DFT results

HSE06 on r2SCAN geometries gives an O atom (bonded to 3 In and 1 Ga at 2.11 to 2.17 Å) in amorphous InGaZnO4 (cooled at 270 K/ps) (defect-free, quenched sample 4) (remark: such values missed their lab check; a learned potential made the glass) a quadrupole coupling C_Q of ¹⁷O of -1.52 MHz.